Simulation summary

Compound; Theory; Room-temperature resistivity [μΩ cm]
CsCl-type VTc; r2SCAN meta-GGA; 6.0